{"compound": "beta-tin Si", "space_group": "I41/amd", "system": "neutral H in an interstitial position, periodic cell with 32 atoms", "method": "DFT-LDA", "remark": "doubtful: the k-mesh, or the interpolation on it, may be too coarse", "density of states within about 0.4 eV of the Fermi energy [states/eV per atom]": 0.385}
{"compound": "C15 Laves phase BaPd2", "space_group": "Fd-3m", "system": "Au-for-Pd substitution, 1-in-16 replacement", "method": "r²SCAN", "remark": "doubtful", "density of states within about 0.4 eV of the Fermi energy [states/eV per atom]": 0.296}
{"compound": "TaNb2C3", "space_group": "P2/m", "system": "neutral vacancy on the Nb sublattice (site 3 of 3), periodic cell with 24 atoms", "method": "r²SCAN", "density of states within about 0.4 eV of the Fermi energy [states/eV per atom]": 0.294}
{"compound": "Hf2ZrC3", "space_group": "P-3m1", "system": "P-for-C substitution (next to 3 Hf and 3 Zr), 1-in-12 replacement", "method": "GGA-PBEsol", "density of states within about 0.4 eV of the Fermi energy [states/eV per atom]": 0.171}
{"compound": "CuTe2", "space_group": "Pa-3", "system": "Ag-for-Cu substitution, 1-in-8 replacement", "method": "GGA-PBE", "density of states within about 0.4 eV of the Fermi energy [states/eV per atom]": 0.615}
{"compound": "V3As2Se3", "space_group": "P31m", "system": "neutral vanadium-on-As antisite, periodic cell with 24 atoms", "method": "GGA-PBEsol", "remark": "doubtful", "density of states within about 0.4 eV of the Fermi energy [states/eV per atom]": 0.804, "degree of spin polarisation around EF [%]": -1.83, "total spin moment per cell [μB]": 2.089, "maximum site-projected spin moment [μB]": 0.868}
{"compound": "Si7C", "space_group": "P-1", "system": "B substituting for C, 1 in 4", "method": "GFN1-xTB (tight binding)", "density of states within about 0.4 eV of the Fermi energy [states/eV per atom]": 0.169}
{"compound": "NbCr2", "space_group": "P63/mmc", "method": "GGA-PBE", "density of states within about 0.4 eV of the Fermi energy [states/eV per atom]": 1.115}